Simulation summary

Q: What does HSE06 give for the Nb(W) defect in MoWS2Se2 [No. 31] (on 1 of 4 sublattice sites) (remark: doubtful: it includes the strain energy of another functional's geometry)?
A: The substitution energy is -0.80 eV.

Q: What does rVV10 give for Sn substituting for V in NiV2Se6 [C2/m] (1 in 6)?
A: The substitution energy is 2.51 eV.